Calculated properties

| Formula | Symmetry | System | Method | Remark | Result |
|---|---|---|---|---|---|
| Sn1 Tb1 Zn1 | P63/mmc, No. 194 | - | DFT-r2SCAN | - | ħω_p 2.3 eV; root-mean-square Fermi velocity 0.56 ×10⁶ m/s; density of states at the Fermi level for both spins 0.15 per eV per atom; electron-phonon coupling strength 0.13; λtr 0.14; phonon energy at which the cumulative transport electron-phonon coupling reaches half its total 13 meV |
| F6 In1 Sc1 Sn1 | P3m1, No. 156 | positive charge carriers (holes) | r²SCAN + SOC | The holes are so heavy that they may hop rather than move in bands, which the calculation assumes | (PF/τ)_max (300 K) 9.7 ×10¹⁰ W/(m K² s); (PF/τ)_max (600 K) 12 ×10¹⁰ W/(m K² s); (PF/τ)_max (900 K) 11 ×10¹⁰ W/(m K² s) |
| Cr3 O8 Sr2 | P-1, No. 2 | temperature: 300 K | r²SCAN+U | - | cubic force at classical thermal amplitudes (% of harmonic) 15; percent 4-phonon contribution to τ⁻¹ of heat-carrying phonons 4; percentage of κ_lat carried by phonon coherences 4 |
| ordered Hg0.25Zn0.75Se | Pmn21, No. 31 | - | DFT-r2SCAN | - | powder d_eff 22.5 pm/V; maximum second-order NLO coefficient d for co-polarized fundamental and SH waves 45.0 pm/V; Miller's ratio 0.096 pm/V |